[DFT-r2SCAN] Sr3Rh7Ga2 (R-3m): electric field gradient V_zz at Ga = -10.9 ×10²¹ V/m², gallium electric field gradient (EFG) asymmetry parameter = 0.00, modulus of the gallium nuclear quadrupole coupling e²Qq/h = 45.2 MHz, highest-frequency Ga NQR line = 22.6 MHz
[DFT-r2SCAN] SrPtAs2 (P2/m): electric field gradient V_zz at Sr = 1.26 ×10²¹ V/m², strontium electric field gradient (EFG) asymmetry parameter = 0.38, modulus of the strontium nuclear quadrupole coupling e²Qq/h = 9.30 MHz, highest-frequency Sr NQR line = 1.53 MHz, electric field gradient V_zz at As = 18.2 ×10²¹ V/m², arsenic electric field gradient (EFG) asymmetry parameter = 0.19
[DFT-r2SCAN] BaTaF7 (Pa-3): electric field gradient V_zz at Ta = -13.2 ×10²¹ V/m², tantalum electric field gradient (EFG) asymmetry parameter = 0.00, modulus of the tantalum nuclear quadrupole coupling e²Qq/h = 1011 MHz, highest-frequency Ta NQR line = 217 MHz
[DFT-r2SCAN] CsTh2(PO4)3 (C2/c): electric field gradient V_zz at Cs = 11.0 ×10²¹ V/m², cesium electric field gradient (EFG) asymmetry parameter = 0.23, modulus of the cesium nuclear quadrupole coupling e²Qq/h = 0.909 MHz, highest-frequency Cs NQR line = 0.194 MHz, electric field gradient V_zz at Th = -22.6 ×10²¹ V/m², thorium electric field gradient (EFG) asymmetry parameter = 0.07